DFT results

Crystal; Symmetry; System; Theory; Result
Cd₆S₅Te; R3; -; HSE06; conduction-band effective mass 0.16 m_e
Pt₃Ag₇; C2/m; +1.5% biaxial (001) strain at constant perpendicular cell length; HSE06; calculated energy gap 0.0 eV